Simulation summary

Q: What does r²SCAN ΔSCF give for a H–C defect pair (H_{i}–C_{As}) in gallium(III) arsenide (charge 0, atom: As with 4 Ga at 2.40 to 2.48 Å, 3.5 Å from the defect) (remark: such values missed their lab check; one k-point can split like atoms by about 0.3 eV)?
A: The As 3d core-level shift (CLS) referenced to the ideal bulk crystal is 0.20 eV, the As 3d BE shift due to initial-state effects, relative to the perfect lattice is 0.20 eV and the ΔE_B(As 3d) due to final-state effects (vs. the pristine host) is 0.00 eV.

Q: What does rev-vdW-DF2 give for CHC on Mo(321)?
A: The shortest C–Mo bond length between adsorbate and surface is 2.13 Å, the r(C–C) within the adsorbate is 1.43 Å and the C-H bond length of the adsorbed species is 1.10 Å.

Q: What does rev-vdW-DF2 give for CH2NH2 adsorbed on Si/Ti-terminated C54-TiSi2(131) (axes a < b < c)?
A: The shortest C–Si bond length between adsorbate and surface is 1.96 Å, the shortest N–Ti bond length between adsorbate and surface is 2.22 Å, the C-H bond length of the adsorbed species is 1.10 Å, the C-N bond length of the adsorbed species is 1.50 Å and the N-H bond length of the adsorbed species is 1.03 Å.

Q: What does ωB97X-D3(BJ) give for the vapor-phase conversion of ZrCl4 to Zr(N(CH3)2)Cl3 by ligand exchange with SiH3N(CH3)2 (byproduct SiH3Cl)?
A: The entropy of reaction at 298 K and 1 bar is 4.2 J/(mol K) and the vibrational zero-point term in Δ_rH is -1.4 kJ/mol.